Ba5N5P [No. 12] by r2SCAN -> ρλ product along the least favorable axis 618 ×10⁻¹⁶ Ω m², spin polarization of the current 92 %
ordered Rb0.5K1.5CuP [No. 6] by HSE06 -> calculated smallest direct gap 1.91 eV, bandgap calculated with spin–orbit coupling (SOC) 1.85 eV